Simulation summary

## InAg$_4$Au (space group P3m1, #156)
PET-OMat-S (machine-learned potential) results
compression modulus: 79 GPa

## Si$_2$Te$_3$ (space group P-31m, #162)
rVV10 results
compression modulus: 32 GPa

## cubic perovskite ZrBaO$_3$
r²SCAN results
compression modulus: 163 GPa

## SrPbBa$_2$O$_4$ (space group Cmmm, #65)
GGA-PBEsol results
compression modulus: 86 GPa

## PbGeSe$_2$ (space group Cm, #8)
rVV10 results
compression modulus: 29 GPa

## CuPd5AuSn (space group Amm2)
PET-MAD-S 1.6 (machine-learned potential) results
compression modulus: 151 GPa

## MgSrBaS$_2$I$_2$ (space group I4mm, #107)
MACE-MPA-0 (machine-learned potential) results
compression modulus: 33 GPa

## Zn$_2$Cu$_4$SiGeS$_8$ (space group Amm2, #38)
MACE-MPA-0 (machine-learned potential) results
compression modulus: 76 GPa

## ordered Ba$_{0.5}$Sr$_{0.25}$Ca$_{0.25}$ (space group P4mm, #99)
GGA-PBEsol results
compression modulus: 11 GPa

## Sc3SiSe2 (space group Immm)
HSE results
compression modulus: 85 GPa

## Hf2Mn3Ga (space group P63/mmc)
GGA-PBEsol results
compression modulus: 196 GPa

## Pb$_3$BiRu$_2$ (space group C2/m, #12)
PET-MAD-S 1.6 (machine-learned potential) results
remark: doubtful
compression modulus: 76 GPa

## CuTiGeSi (space group P4/nmm, #129)
PET-OMat-S (machine-learned potential) results
compression modulus: 123 GPa

## Ag7In2Sn (space group Cm)
r²SCAN results
compression modulus: 85 GPa

## Zr$_2$CSi (space group Pmn2$_1$, #31)
PET-OMat-S (machine-learned potential) results
remark: doubtful: it relaxed to a cell whose proportions differ from the given one's by over 8%
compression modulus: 107 GPa

## NbTa$_2$Ge$_2$ (space group P4/mbm, #127)
SevenNet-0 (machine-learned potential) results
compression modulus: 160 GPa

## Al$_3$CrLa$_2$ (space group P6$_3$/mmc, #194)
MACE-MPA-0 (machine-learned potential) results
compression modulus: 65 GPa

## La3Pd2Pt2Ga4 (space group Immm)
r²SCAN results
compression modulus: 92 GPa

## CoFe$_4$Zr$_5$ (space group P4/mmm, #123)
EAM (force field) results
compression modulus: 141 GPa

## SnGaInZnN$_4$ (space group Pm, #6)
MACE-MPA-0 (machine-learned potential) results
compression modulus: 126 GPa

## Fe$_2$NbBa$_3$O$_9$ (space group P-3m1, #164)
CHGNet 0.3.0 (machine-learned potential) results
compression modulus: 119 GPa

## Co$_2$VMg (space group P4/mmm, #123)
PET-OMat-S (machine-learned potential) results
compression modulus: 127 GPa

## Zn$_3$PdRh$_2$ (space group P4/mmm, #123)
GGA-PBEsol results
compression modulus: 189 GPa

## Ni$_7$Co$_2$Fe$_3$ (space group Pmmm, #47)
MACE-MPA-0 (machine-learned potential) results
compression modulus: 200 GPa